Calculated properties

ordered Zr<sub>0.5</sub>Ti<sub>0.5</sub>Si (Pmm2, no. 25) by MACE-MPA-0 (machine-learned potential) -> lowest optical-branch frequency at the BZ center (negative for an imaginary mode) 138.8 cm-1
Ru<sub>2</sub>NbTi (P4/mmm, no. 123) by DFT (PBE) -> lowest optical-branch frequency at the BZ center (negative for an imaginary mode) 132.9 cm-1
Ge2CSe6 (C222) by MACE-MPA-0 (machine-learned potential) (remark: doubtful: it relaxed to a cell whose proportions differ from the given one's by over 8%) -> lowest optical-branch frequency at the BZ center (negative for an imaginary mode) -34.92 cm-1
Pb2SnSe3 (P-3m1), at 4 GPa by DFT (PBE) -> lowest optical-branch frequency at the BZ center (negative for an imaginary mode) 52.51 cm-1